InGaZnO4 (amorphous, low density, 5.53 g/cm³), In atom (bonded to 5 O and 1 H; to 6 O without the defect; 1.97 Å from the defect) at an O vacancy holding one H (charge -1; as H on metal; the missing O was bonded to 3 In and 1 Zn; nearest metals In at 1.7 Å, Zn at 2.0 Å, In at 2.5 Å, In at 2.7 Å and In at 2.8 Å) | r2SCAN (remark: not checked against measurements; a learned potential made the glass; it may ionize in a larger cell; metals trap two of the electrons, and in HSE06 such forms are almost never as stable as charge +1; without the cell's charged background, about 0.2 eV higher per unit of positive charge; with the core hole its sign may differ) | initial-state chemical shift of the In 1s binding energy from its mean in the defect-free film: -0.29 eV | initial-state In 1s core-level shift (CLS) from the same atom's binding energy in the pristine structure: 0.08 eV